- C<sub>7</sub>H<sub>8</sub>O<sub>2</sub>Te (space group P-1): r2SCAN+D3(BJ) (remark: doubtful) directional harmonic mean hole mass ⟨1/m<sub>h</sub>*⟩⁻¹ 2.273 m_e
- Li<sub>6</sub>PO<sub>5</sub>Cl (space group F-43m): rSCAN (remark: doubtful) directional harmonic mean hole mass ⟨1/m<sub>h</sub>*⟩⁻¹ 3.357 m_e
- cubic AgTaO<sub>3</sub>: mTASK directional harmonic mean hole mass ⟨1/m<sub>h</sub>*⟩⁻¹ 1.602 m_e
- C2H2N4O12 (space group P21/c), +2.4% biaxial strain in the (010) plane: rVV10 (remark: doubtful) directional harmonic mean hole mass ⟨1/m<sub>h</sub>*⟩⁻¹ 4.707 m_e
- Mg<sub>4</sub>Zn<sub>4</sub>S<sub>7</sub>Se (space group P3m1): mBJ directional harmonic mean hole mass ⟨1/m<sub>h</sub>*⟩⁻¹ 0.847 m_e
- Mg<sub>3</sub>ZnPb<sub>2</sub>S<sub>4</sub>Se<sub>2</sub> (space group P1), (001) in-plane biaxial strain of +1.5%, no out-of-plane cell relaxation: PBEsol directional harmonic mean hole mass ⟨1/m<sub>h</sub>*⟩⁻¹ 1.195 m_e, strain energy per atom 3.456 meV per atom, ⟨σ<sub>∥</sub>⟩ (tension positive) 1.459 GPa
- C<sub>4</sub>H<sub>5</sub>BrClN<sub>3</sub> (space group P-1), (001) in-plane biaxial strain of +4.5%, no out-of-plane cell relaxation: r2SCAN+rVV10 (remark: doubtful) directional harmonic mean hole mass ⟨1/m<sub>h</sub>*⟩⁻¹ 2.336 m_e
- ZnTe (space group P6<sub>4</sub>22), ε<sub>biax</sub> = -2% in the (10-10) plane: TASK directional harmonic mean hole mass ⟨1/m<sub>h</sub>*⟩⁻¹ 0.250 m_e; vs experiment: unstrained ZnTe (F-43m): hole mass = 0.65 m_e (298 K)
- Y<sub>2</sub>GaAlN<sub>4</sub> (space group C2/m): PBEsol directional harmonic mean hole mass ⟨1/m<sub>h</sub>*⟩⁻¹ 0.521 m_e
- R-phase BiFeO<sub>3</sub>, +3.6% [0001]/[11-20] shear strain: HSE06 (remark: doubtful) directional harmonic mean hole mass ⟨1/m<sub>h</sub>*⟩⁻¹ 1.635 m_e
- C6Br6 (space group P21/c): rVV10 directional harmonic mean hole mass ⟨1/m<sub>h</sub>*⟩⁻¹ 1.319 m_e
- La<sub>2</sub>TaNbN<sub>4</sub>O<sub>2</sub> (space group Pm): PBEsol (remark: doubtful) directional harmonic mean hole mass ⟨1/m<sub>h</sub>*⟩⁻¹ 1.520 m_e
- Sr<sub>3</sub>V<sub>2</sub>O<sub>8</sub> (space group C2), ε<sub>biax</sub> = -0.8% in the (001) plane: SOGGA11 (remark: doubtful) directional harmonic mean hole mass ⟨1/m<sub>h</sub>*⟩⁻¹ 2.851 m_e
- Tl<sub>2</sub>CdSiS<sub>4</sub> (space group I-42m), keeping the Tl<sub>2</sub>CdGeS<sub>4</sub> lattice: PBEsol directional harmonic mean hole mass ⟨1/m<sub>h</sub>*⟩⁻¹ 0.725 m_e, Hill-averaged shear modulus G<sub>H</sub> 11.96 GPa, VRH-averaged elastic modulus E 31.96 GPa, elastic modulus C<sub>11</sub> 50.44 GPa, elastic modulus C<sub>12</sub> 19.29 GPa
- Bi4In4Se8TeS3 (space group Pm): r2SCAN+D3(BJ) directional harmonic mean hole mass ⟨1/m<sub>h</sub>*⟩⁻¹ 0.385 m_e
- Zr<sub>3</sub>Si<sub>5</sub>C<sub>8</sub> (space group P3m1): PBEsol directional harmonic mean hole mass ⟨1/m<sub>h</sub>*⟩⁻¹ 0.337 m_e
- elpasolite Cs<sub>2</sub>NaYbCl<sub>6</sub>: r2SCAN (remark: doubtful) directional harmonic mean hole mass ⟨1/m<sub>h</sub>*⟩⁻¹ 1.756 m_e
- CsCl-type CsBr: WC (remark: doubtful) directional harmonic mean hole mass ⟨1/m<sub>h</sub>*⟩⁻¹ 1.326 m_e
- Sc<sub>3</sub>InAlN<sub>5</sub> (space group R3m), ε<sub>biax</sub> = +1.5% in the (10-10) plane: PBEsol directional harmonic mean hole mass ⟨1/m<sub>h</sub>*⟩⁻¹ 0.632 m_e, strain energy per atom 6.305 meV per atom, ⟨σ<sub>∥</sub>⟩ (tension positive) 6.213 GPa
- CsMnBr3 (space group P63/mmc), -2% biaxial strain in the (0001) plane: r2SCAN (remark: not the ground state; doubtful) directional harmonic mean hole mass ⟨1/m<sub>h</sub>*⟩⁻¹ 1.123 m_e
- NaRbLa<sub>2</sub>O<sub>4</sub> (space group P-6m2): OFR2 (remark: doubtful) directional harmonic mean hole mass ⟨1/m<sub>h</sub>*⟩⁻¹ 1.724 m_e
- Mg<sub>2</sub>Al<sub>2</sub>Se<sub>3</sub>Te<sub>2</sub> (space group P-3m1): r2SCAN+D3(BJ) directional harmonic mean hole mass ⟨1/m<sub>h</sub>*⟩⁻¹ 0.700 m_e
- Ca<sub>2</sub>AuO<sub>2</sub>Cl (space group R-3m), ε<sub>biax</sub> = -1% in the (0001) plane: LDA (remark: doubtful) directional harmonic mean hole mass ⟨1/m<sub>h</sub>*⟩⁻¹ 6.691 m_e
- SrSnO<sub>3</sub> (space group Imma), ε<sub>biax</sub> = -1% in the (100) plane: LMBJ directional harmonic mean hole mass ⟨1/m<sub>h</sub>*⟩⁻¹ 1.849 m_e